Formula; Space group; Case; Method; Remark; Surface energy σ [J m-2]
(112) ZrSc₃ surface; I4/mmm; -; DFT (PBE); -; 1.3
Ac2O2Te; I4/mmm; (103) surface; r²SCAN+rVV10; -; 0.8
(111̄) WSi₂O₇ surface; P2; -; r²SCAN+rVV10; may be polar; 1.3
(101) Ni₂KS₂ surface; I4/mmm; -; DFT (PBE); -; 0.3
(100) Ni₄MgCe surface; F4̄3m; non-spin-polarized; r²SCAN+rVV10; -; 1.9
(111) BaLi₂I₄ surface; Pnma; -; r²SCAN+rVV10; perhaps lowered by a distortion; 0.3
(211) Al₂Ba surface; Fd3̄m; -; r2SCAN meta-GGA; perhaps lowered by a distortion; 0.6
(0001) AuYGe surface; P6₃mc; -; DFT (PBE); -; 1.2
CsPtGa; P4/nmm; (001) surface; DFT (PBE); -; 0.0
(010) PtEr₂ surface; Pnma; -; r2SCAN meta-GGA; -; 1.2
(110) GaNi₂Li surface; Fm3̄m; non-spin-polarized; r2SCAN meta-GGA; -; 1.4
TlBaOBr; Pmmn; (001) surface; rev-vdW-DF2; -; 0.2
(0001) ordered K₀.₅Na₁.₅ThP₂ surface; P3̄m1; alt. termination; r²SCAN+rVV10; may be polar; 0.6
(111) SnZrPt₂ surface; Fm3̄m; alt. termination; r2SCAN meta-GGA; perhaps lowered by a distortion; 1.1
BaTh2Cu6; P6/mmm; (0001) surface, another cut; r2SCAN meta-GGA; -; 0.9
(331) SnPtLi₂ surface; F4̄3m; -; r2SCAN meta-GGA; -; 0.9